Calculated properties

r2SCAN+D3(BJ)-ATM run on LiKS [P6₃/mmc], (112̄0)-oriented surface, 6.2 Å film finished: ionization energy = 4.4 eV
HISS run on Sn₂ZnSr [P2₁/m], (010)-oriented surface, 6.8 Å film finished: electronic density of states near the Fermi level (within about 0.2 eV) = 0.462 states/eV per atom
r2SCAN meta-GGA run on NaCl-type YSe, neutral hydrogen interstitial defect (Hᵢ), 32-atom cell finished: electronic density of states near the Fermi level (within about 0.4 eV) = 0.487 states/eV per atom
r2SCAN meta-GGA run on Cr₃Hf₄C₂N₅ [R3m] finished: electronic density of states near the Fermi level (within about 0.4 eV) = 0.318 states/eV per atom, spin polarization near EF = 14.04 %, highest spin moment of any atom = 2.403 Bohr magnetons
PBEsol+SOC run on CuCsF₃ [P4/mbm] finished: electronic density of states near the Fermi level (within about 0.2 eV) = 0.232 states/eV per atom, highest spin moment of any atom = 0.130 Bohr magnetons, largest orbital moment magnitude on any atom = 0.017 Bohr magnetons
PET-OMat-S (machine-learned potential) run on Ca5Mg [P-62m], neutral Ca-on-Mg antisite, 36-atom cell, Ca-rich finished: E_f = 0.1 eV
HSE06 hybrid DFT run on ZnCoIrZr [F4̄3m], (110)-oriented surface, 10.8 Å film finished: calculated VBM–CBM gap = 0.0 eV
DFT-LDA run on Al₅Cu, thin (110)-oriented layer, about 9 Å thick ({111} on the underlying cubic axes), with In for the outermost Al (remark: doubtful) finished: electronic density of states near the Fermi level (within about 0.2 eV) = 0.350 states/eV per atom
r2SCAN meta-GGA run on alpha-RbN₃ finished: volume = 19 Å³ per atom
r2SCAN+D3(BJ)-ATM run on Ga₃Al₃Zn₂Ti₄ [Cm] finished: electronic density of states near the Fermi level (within about 0.4 eV) = 0.428 states/eV per atom
HSE06 hybrid DFT run on Zn₂HgS₂Se [P3m1], (112̄0)-oriented surface, 7.9 Å film finished: specific surface energy = 0.3 J m⁻²
DFT (PBEsol) run on Ac₄CdZnO₈ [Cmmm] (remark: doubtful: it relaxed to a cell whose proportions differ from the given one's by over 8%) finished: directionally averaged hole effective mass (harmonic mean) = 0.640 m0, excess enthalpy over a mechanical mixture of I4/mmm ZnAc₂O₄ and I4/mmm CdAc₂O₄ = -1.580 meV atom⁻¹